Calculated properties

Crystal & Symmetry & Case & Functional & Remark & Result \\
\hline
BiSnSbO$_{6}$ & P$\bar{3}$1c & Al atom occupying a Sn lattice site (AlSn), at the defect's most favorable μ limit & r²SCAN with HSE06 band edges & further charges may be stable & formation energy with Fermi level in mid gap 0.08 eV \\
LaNi$_{4}$Cu & Cmmm & - & r²SCAN + SOC & - & magnetic anisotropy constant 0.087 MJ/m³; magnetic anisotropy energy 0.012 meV per magnetic atom \\
ZnCoPu$_{2}$O$_{8}$ & Cmmm & - & r²SCAN+U shifted to the HSE06 gap & - & direct absorption at 589 nm 41 per μm \\
MoOF2 & I4/m & - & r²SCAN+U & - & net moment 0.00 μB per atom \\
IrBrF2 & C2/m & - & r²SCAN+rVV10 & - & field gradient Vzz (Ir) 2.53 ×10²¹ V/m²; field gradient's asymmetry (Ir) 0.58; quadrupole coupling size (Ir) 49.9 MHz; highest NQR line (Ir) 26.3 MHz \\
VOF$_{3}$ (vanadium(V) oxyfluoride) & P2$_{1}$/c & - & r²SCAN+rVV10 & - & rms displacement at 298 K (F, a) 0.117 Å; rms displacement at 298 K (F, b) 0.121 Å; rms displacement at 298 K (F, c) 0.120 Å \\
Ge$_{2}$AsS$_{2}$ & C2/m & positive charge carriers (holes) & r²SCAN + SOC & The undoped crystal's own electrons and holes change the coefficient by 10 μV/K or more up to 10²¹ per cm³ at 300 K, up to 10²¹ at 600 K and up to 10²¹ at 900 K, and the second set's often at heavier doping and lower temperature too. Those values hang on the overlap, and on giving electrons and holes the same relaxation time. r2SCAN can close a real gap. HSE06 gives these bands no gap & Seebeck coefficient at 300 K (doping 1e+19 per cm³) 5 μV/K \\
Al5 Ce1 Cu2 & Immm & - & DFT (r2SCAN) & - & interband ε2 (3 eV) 21; interband ε2 (5 eV) 6.9 \\